Compound; Case; Theory; Remark; Result
Si0.5Ge0.5(100)-(2×1) slab whose dimer atoms each carry one H; reaction Si-H* + Hf(NEtMe)4 → Si-Hf(NEtMe)3* + HNEtMe (ligand exchange on a hydrogen-ended surface), in-plane supercell area 1.22 nm²; r2SCAN+rVV10; one random arrangement of the alloy; "zero-point correction to the activation barrier (from the adsorbed state) -0.03 eV; zero-point correction to the transition-state energy (relative to the separated reactants) -0.03 eV; zero-point correction to the adsorption energy before reaction 0.01 eV; zero-point correction to the reaction energy (from the separated reactants to the separated products) 0.13 eV"
rutile TiO2; (001) film at -2% biaxial strain, space group P42/mnm; LDA; not checked against measurements; "strain energy relative to the stress-free cell 30.8 meV per formula unit; mean in-plane stress (positive if tensile) -8.5 GPa"
decomposition of surface-bound HCHO to surface-bound HCO and hydrogen adatom on Cu(111); -; optB88-vdW//rev-vdW-DF2; the same calculation in rev-vdW-DF2 missed its lab check; "activation barrier from the adsorbed reactant 0.81 eV; energy of the transition state relative to the gas-phase reactant 0.52 eV"
m-zirconia; Cr(Zr), spin-polarized, total moment 2 μB at charge state 0 and 3 μB at charge state -1; HISS; such barriers missed their lab check, and real ones can be far lower; "classical capture barrier from the configuration-coordinate curves (electron capture at charge 0) 1.55 eV; Marcus capture barrier (electron capture at charge 0) 1.90 eV"
4H-silicon carbide; N(C), 4H polytype, charge +1, on the C site with 4 Si at 1.88 to 1.90 Å, atom: C with 4 Si at 1.86 to 1.91 Å, 3.1 Å from the defect; HSE06 ΔSCF on r2SCAN geometries; such values missed their lab check; "core-level C 1s binding-energy shift (relative to the same site in the perfect crystal) 0.51 eV; core-level C 1s binding-energy shift (relative to the mean over C's sites in the perfect crystal) 0.53 eV"
Mo in place of one Ni atom 5.0 Å below the Ni/Si-terminated NiSi(010) surface; axes b < a < c; RPBE on rescaled rev-vdW-DF2 geometries; the same calculation in rev-vdW-DF2 missed its lab check on pure metals; substitution energy (Mo taken from solid Mo, Ni returned to ferromagnetic solid Ni) 1.55 eV
Si40O40N18C10H14 model of amorphous SiOCN with 11 at.% hydrogen; reaction Si-C + HF → Si-F + H-C of one molecule with one Si-C bond, for cleavage of one typical 1.86 Å bond between the Si under attack (bound to 2 O, 1 N, 1 C) and the departing C (bound to 2 H, 2 Si, at 109°, 110° and 112° to that bond); r2SCAN on r2SCAN+rVV10 geometries; "barely checked against measurements; the glass is a bond-switching model; probably about 0.2 eV too low, to judge by coupled cluster on molecules"; "transition-state energy (relative to the free gas and the empty glass) 1.47 eV; activation barrier (from the molecule's lowest state beside the bond) 1.54 eV"
the gas-phase reaction Te(OEt)2 → TeH(OEt) + MeCHO; -; ωB97M(2)//PBE0-D3(BJ); not checked against measurements; reaction enthalpy at 298 K 50.3 kJ/mol
isolated Co⁰–Sb⁰ atom pair; lowest state found, referenced to the free atoms; scalar-relativistic MP2; "not checked against measurements; far from CCSD(T), as second order isn't enough"; "interaction energy (1.3 Å apart) 36.87 eV; interaction energy (1.4 Å apart) 21.47 eV; interaction energy (1.5 Å apart) 11.66 eV; interaction energy (1.6 Å apart) 5.395 eV; interaction energy (1.8 Å apart) -0.980 eV"
amorphous H12Si108 (a-Si:H, 10 at.% H); one Ne atom, site: one cell's bottleneck, ring: 8 Si, center to nearest atom of undisturbed glass: 1.15 Å, shortest contact: Ne–H 2.02 Å; r2SCAN+rVV10; "not checked against measurements; a learned potential made the glass; the top is approximate, as no saddle converged"; "barrier to permeation (highest point of the easiest path through the glass, relative to the free gas) 2.16 eV; barrier to diffusion (highest point of the easiest path through the glass, relative to the lowest site) 2.30 eV; zero-point correction to the barrier to permeation 0.04 eV"
gas-phase reaction Hf(OEt)4 → Hf(OH)(OEt)3 + C2H4; -; ωB97M-V//PBE0-D3(BJ); not checked against measurements; "activation enthalpy at 298 K (one step) 274.9 kJ/mol; Gibbs energy of activation at 298 K and 1 bar (one step) 276 kJ/mol; Gibbs energy of activation at 500 K and 1 bar (one step) 275 kJ/mol; Gibbs energy of activation at 700 K and 1 bar (one step) 275 kJ/mol"
Sn_Ni substitution at the Σ3 (112)[1-10] STGB in CsCl-type NiAl; boundary loaded with 2.49 solute atoms per nm²; r²SCAN; the solute changed the boundary's structure; "shortest Sn-Ni distance 2.49 Å; shortest Sn-Al distance 2.63 Å; Bader charge of the Sn solute -1.04 e; expansion normal to the boundary, relative to the clean one 0.24 Å"
amorphous In-Zn oxide (In:Zn = 1:2); "In atom (bonded to 6 O; to 5 O without the defect; 2.77 Å from the defect) at interstitial H (charge -1; as a hydroxyl; nearest metals In at 2.6 Å, Zn at 2.7 Å, In at 2.8 Å, Zn at 2.8 Å and Zn at 2.9 Å)"; LAK on r2SCAN geometries; "such values missed their lab check, which had only other elements; a learned potential made the glass; metals trap two of the electrons, and in HSE06 such forms are almost never as stable as charge +1; includes a lasting rearrangement of the glass"; quadrupole coupling C_Q of ¹¹⁵In -191 MHz
α-quartz SiO2(0001) surface at a geminal hydroxyl coverage of 9.7 nm⁻²; "Cl atom (bonded to Ta; Cl-Ta 2.26 Å) of intact adsorbed TaCl5, 0.70 nm⁻² coverage"; r2SCAN+rVV10; -; height above the adsorbate-free surface's top heavy atom 4.7 Å
amorphous phase of In-Ga-Zn-O with 2:1:2 cation stoichiometry; "In atom (bonded to 6 O; 3.85 Å from the defect) at an O vacancy holding one H (charge -1; as H on metal; the missing O was bonded to 2 Ga and 1 Zn; nearest metals Zn at 1.7 Å, Ga at 1.8 Å, Ga at 2.6 Å, Zn at 2.9 Å and In at 3.2 Å)"; LAK on r2SCAN geometries; "such values missed their lab check, which had only other elements; a learned potential made the glass; it may ionize in a larger cell; metals trap two of the electrons, and in HSE06 such forms are almost never as stable as charge +1; includes a lasting rearrangement of the glass"; quadrupole coupling C_Q of ¹¹⁵In -140 MHz
bare W(110); "tetrakis(dimethylamido)hafnium adsorbed on a full inhibitor layer of acetylacetone (enol) (bound by Hacac → C5H7O2* + ½ H2; 2.7 per nm²), less one molecule per cell,, 1.48 nm² cell"; r2SCAN+rVV10; -; "shortest distance from the molecule's H to the surface's W 2.52 Å; height of the precursor's Hf above the undisturbed layer's top heavy atom 2.5 Å; net Bader charge of the adsorbed molecule 0.00 e"